Calculated properties

Calculations on a C atom (in C5MoO5; bonded to O and Mo; one of 5 alike) of reacted Mo(CO)6 (split into C5MoO5 (on Ge) and CO (on Ge)) on clean Ge(100)-p(2×2) with buckled dimers (coverage 0.78 per nm²) with r2SCAN ΔSCF on r2SCAN+rVV10 geometries (remark: not checked against measurements; other products may be lower; less sure, as electrons probably drifted into a level that the hole pulls down) yield a core-level C 1s binding-energy shift (relative to C bonded to O and Mo in gaseous hexacarbonylmolybdenum) of -2.09 eV and a final-state (screening) part of the C 1s shift (relative to C bonded to O and Mo in gaseous hexacarbonylmolybdenum) of -2.04 eV.
With DFT-r2SCAN, we obtain for an O atom (neighbours Ga at 1.79 Å (which has 3 O), In at 2.08 Å (5 O), In at 2.21 Å (6 O); 2.58 Å from the defect) at an O vacancy (charge +1; the missing O was bonded to 1 In, 1 Ga and 1 Zn; nearest metals Ga at 1.8 Å, In at 2.1 Å, Zn at 2.7 Å, Zn at 3.0 Å and Ga at 3.4 Å) in amorphous InGaZnO4 (remark: a learned potential made the glass; this form is never the stable one in HSE06) a local s spin magnetization inside the PAW sphere of 0.007 electrons and a p-orbital spin population in the atom's PAW sphere of 0.078 electrons.
Calculations on glide on (111) with slip vector 1/2[1-10] in cubic cobalt disilicide (space group Fm-3m, #225) (between atomic planes 1.53 Å apart) with DFT-r2SCAN (remark: not checked against measurements) yield an unstable stacking-fault energy, also relaxed sideways of 1620 mJ/m² and a fractional slip displacement at the energy maximum, with lateral as well as normal relaxation of 0.5.
With r2SCAN on r2SCAN+rVV10 geometries, we obtain for a C atom (bonded to H, N and C; one of 2 alike) of intact adsorbed pyridine on Mo(110)-(2×1) with 0.5 ML of O in threefold hollow sites (coverage 0.89 per nm²) a Bader atomic charge q(C) in the electronic ground state of 0.52 e, a final-state partial charge on C from Bader analysis, including the charge of the core hole of -0.78 e and a change in adsorbate Bader electron population from the ground state to the core-hole state (overestimates electron transfer) of 0.88.
With r2SCAN+rVV10//rev-vdW-DF2, we obtain for the reaction Ta(CH3)3Cl2* + Si* → Ta(CH3)3Cl* + SiCl* on Si-terminated TaSi2(10-12) (remark: the same calculation in rev-vdW-DF2 missed its lab check; a lower path, on which other bonds change too, may exist) an activation energy relative to the separately adsorbed reactants of 1.57 eV.
With RPBE + transition-state theory with r2SCAN vibrations, we obtain for Ta_ad on Si-terminated Ta₂Si(211) (CuAl₂ prototype) (ideal cut) (remark: the same calculation in r2SCAN missed its lab check on pure metals' adatoms; its lowest form is Ta on Si's site plus Si adatom; another, rearranged cut of this plane is lower; this ideal face wouldn't be stable in equilibrium) a log10 D_defect (cm²/s) at 300 °C, ⊥ [-111] of -20.9, a log10 [δ_sD_s (cm³/s)] across [-111], 100 °C, stoichiometric compound of -53.6, a log10 [δ_sD_s (cm³/s)] across [-111], 300 °C, stoichiometric compound of -38.2 and a log10 [δ_sD_s (cm³/s)] across [-111], 400 °C, stoichiometric compound of -33.9.
With HSE06 on r2SCAN+rVV10 geometries, we obtain for a free-standing HfO₂ slab (parent phase: polar orthorhombic Pca21, orientation: (001), cation layers: 6) (polar axis c, with 2 × (O replaced by NH) on each face per 26 Å² cell, faces named by its polarization as cut) (remark: not checked against measurements) a total energy of the corresponding bulk phase relative to the bulk m-phase (P21/c) of 72.4 meV per cation.
Calculations on the gas-phase ionizing electron–Si₃Cl₈ collision yielding Cl + SiCl₃SiCl₂SiCl₂⁺ + 2e with the ion in a rearranged structure (parent molecule: octachlorotrisilane) with B2GP-PLYP-D3(BJ)//ωB97X-D3(BJ) (remark: not checked against measurements) yield a thermodynamic energy threshold E_thr at 0 K of 11.44 eV.